Computed values

According to r2SCAN+rVV10, a substrate-free MoS2 monolayer with sulfur vacancies on 1/16 of its top-face S sites and adsorbed O2 (molecular adsorption, coverage 0.72 nm⁻²) has a net Bader charge of the adsorbate of -1.13 e, a vacuum level shift upon adsorption of 0.08 eV and a size of the Hirshfeld-partitioned spin moment on the adsorbed species of 0.00 Bohr magnetons.
At the r2SCAN with semicore states level, an O atom (bonded to 1 In, 2 Ga and 1 Zn at 1.90 to 2.51 Å) in amorphous multicomponent oxide with In, Ga and Zn cations in a mole ratio of 4:2:3 (melt-quench model no. 2, without defects) (remark: such values missed their lab check; a learned potential made the glass) shows an electric quadrupole coupling constant C_Q of the O-17 nucleus of 2.24 MHz.
According to DFT (r2SCAN), t-phase Hf0.5Zr0.5O2 (P42/nmc) with 18.8% Dy (cation-site basis) and 4.69% compensating O vacancies (O-site basis) (σ = 0, single SQS configuration, Hf13Zr13Dy6O61) (remark: not checked against measurements; the tetragonal cell is distorted, and is tetragonal only on average; nearer to cubic than to tetragonal) has a mean optical dielectric constant of 4.73.
At the HSE06//r2SCAN+rVV10 level, the reaction NH2(surface) + HF(g) → F(surface) + NH3(g) on AlN(0001), with NH2 on three in four of the top Al atoms and NH3 on the rest, after replacing 6.0 NH2 per nm² by F (1.00 nm² cell) (remark: not checked against measurements; the polar slab has an unscreened field) shows a mean reaction energy between zero coverage and this coverage of -1.59 eV and an average ΔE of reaction over the coverage range from 3.0 per nm² to the present coverage of -1.49 eV.
At the LAK + Boltzmann transport with a constant mean free path level, alpha-WP2 (crystal structure from r²SCAN, cell edges b, c, a in order of increasing length) (remark: the same calculation in r2SCAN missed its lab check; so anisotropic that a polycrystal's value can lie far from the mean) shows an apparent carrier concentration from the magnitude of the mean Hall coefficient at 295 K of 2.04 ×10²² cm⁻³ and a μ_Hall/ℓ (T = 295 K, MFP ℓ in nm) of 1.11 cm²/Vs.
At the r2SCAN on r2SCAN+rVV10 geometries level, a surface Al atom (bonded to 6 Ru and 3 Al, and to In of the adsorbate; level with the adsorbate-free surface's top heavy atom; one of 2 alike) beside reacted InMe3 (split into CH3In (on Al and Ru) and 2 × CH3 (on Al and Ru)) on pristine RuAl(110) (adsorbate coverage of 1.00 per nm²) (remark: other products may be lower) shows a ground-state partial charge on Al from Bader analysis of 1.71 e, an atoms-in-molecules (AIM) charge on Al with the core vacancy present and its charge counted of 0.24 e and a max–min spread in initial-state Al 2p3/2 chemical shifts among like atoms of 0.06 eV.
According to DFT-PBEsol, wurtzite AlN with Mg on 25% of the cation sites and Ti on 25% of the cation sites (stress-free, one quasi-random Al24Mg12Ti12N48 cell, single domain) (remark: not checked against measurements) has an elastic stiffness coefficient c11 (Voigt notation) of 283 GPa, an elastic stiffness coefficient c12 (Voigt notation) of 135 GPa, an elastic stiffness coefficient c13 (Voigt notation) of 123 GPa, an elastic stiffness coefficient c33 (Voigt notation) of 188 GPa and an elastic stiffness coefficient c44 (Voigt notation) of 88 GPa.
At the RPBE//rev-vdW-DF2 level, the bond scission of adsorbed CH2C(CH2)NCHC that gives CH2C(CH2)N* and CHC* on the Si-terminated (111) surface of NiSi2 (remark: not checked against measurements) shows a ΔE of reaction with adsorbates at infinite separation of 0.34 eV.
According to RPBE//rev-vdW-DF2, the reaction CH3C(C)C(CH2)CH2* + O* → CH3C(C)C(CH)CH2* + OH* on the Ru(10-15) surface (remark: a much lower path may exist) has an ETS − EIS, with the reactants adsorbed separately as the initial state of 2.19 eV.
At the r2SCAN-D4//ωB97X-D3(BJ) level, the IrI + I channel of gas-phase IrI2 dissociation (remark: not checked against measurements; includes a large, rough spin-orbit shift) shows a bond dissociation energy at 0 K of 3.04 eV.
According to r2SCAN+rVV10//rev-vdW-DF2, the loss of one H atom from adsorbed SiH4 to the Mo(110) surface, leaving SiH3* and H*, at an oxygen precoverage of 10.7 atoms per nm² (1.12 nm² surface supercell) (remark: the same calculation in rev-vdW-DF2 missed its lab check on clean surfaces' barriers; the layer has a lower arrangement that the search missed; it binds differently on the clean surface; the clean surface's value is doubtful) has a TS energy shift, covered minus clean surface, gas-referenced of 2.50 eV.
According to rev-vdW-DF2//r2SCAN+rVV10, the etch step *HfF + HF(g) → *HfF-F + H (on 1 O) (HF splitting its H-F bond; once the site has reacted with 1 HF) on bare a-HfO2 (surface unit cell of 1.19 nm²) (remark: not checked against measurements; one patch of a glass that a learned potential made) has an Ea from the adsorbed state of 0.40 eV, an ETS − E_separated reactants of -0.09 eV and a reverse activation energy of 0.22 eV.